A substitutional Nb impurity at the Ti site (Nb(Ti)) (7-fold site) in Se4Ti5 [I4/m] (1 in every 15 substituted) was studied in r2SCAN, where its unit cell dimension a equals 9.696 angstrom, its lattice parameter c equals 3.491 angstrom, its average bond length at the dopant site (7 nearest neighbors) equals 2.700 angstrom and its atomic volume change ΔΩ/Ω0 equals 0.181 %.
Within r2SCAN, Ti substituting for Nb in Nb2Pd [Fmmm] (1 in 18) is found to have a unit cell dimension a of 3.604 angstrom, a unit-cell edge length b of 4.280 angstrom, a lattice parameter c of 13.02 angstrom, an average bond length at the dopant site (12 nearest neighbors) of 2.896 angstrom and an atomic volume change ΔΩ/Ω0 of -0.266 %.
Within r2SCAN, a substitutional Zn impurity at the Mg site (Zn(Mg)) (10-fold site) in Mg12Sc [I4/mmm] (with 2.08% zinc) is found to have a unit cell dimension a of 10.13 angstrom, a lattice parameter c of 5.789 angstrom, an average bond length at the dopant site (10 nearest neighbors) of 2.918 angstrom and an atomic volume change ΔΩ/Ω0 of -1.110 %.
A substitutional Re impurity at the Mo site (Re(Mo)) (8-fold site) in CGe3Mo5 [P63/mcm] (1 in every 20 substituted) was studied in r2SCAN, where its unit cell dimension a equals 7.411 angstrom, its lattice parameter c equals 5.296 angstrom, its average bond length at the dopant site (8 nearest neighbors) equals 2.616 angstrom and its atomic volume change ΔΩ/Ω0 equals -0.235 %.
A substitutional Au impurity at the Pt site (Au(Pt)) in H5PtRb3 [P4/mbm] (1 in every 4 substituted) was studied in HSE06, where its unit cell dimension a equals 7.965 angstrom, its lattice parameter c equals 5.937 angstrom, its average bond length at the dopant site (4 nearest neighbors) equals 1.625 angstrom and its atomic volume change ΔΩ/Ω0 equals 3.277 %.
Within r2SCAN, a substitutional Se impurity at the As site (Se(As)) (site 2 of 3) in Al5As3InN3 [Cm] (1 in every 9 substituted) is found to have a unit cell dimension a of 13.27 angstrom, a unit-cell edge length b of 3.623 angstrom, a lattice parameter c of 8.632 angstrom, an average bond length at the dopant site (4 nearest neighbors) of 2.478 angstrom and an atomic volume change ΔΩ/Ω0 of 0.420 %.
Within r2SCAN, a substitutional Ca impurity at the Mg site (Ca(Mg)) (site 3 of 3) in Mg5P8 [C2/m] (1 in every 10 substituted) is found to have a unit cell dimension a of 6.483 angstrom, a unit-cell edge length b of 11.22 angstrom, a lattice parameter c of 7.074 angstrom, an average bond length at the dopant site (6 nearest neighbors) of 2.894 angstrom and an atomic volume change ΔΩ/Ω0 of 2.738 %.
SnGe2Te3 [P3m1] was studied in r2SCAN+rVV10, where its unit cell dimension a equals 4.257 angstrom and its lattice parameter c equals 11.07 angstrom.